Compound; Symmetry; Theory; Remark; CrGa4–CrAl4 mixing energy (Im-3m endmembers as reference) [meV atom⁻¹]
CrAl2Ga2; Fmmm; hybrid DFT (HSE06); doubtful: the cell and its end members may not have kept one structure; -9.512
CrAlGa3; R-3m; WC; doubtful: it includes the strain energy of another functional's geometry; -9.020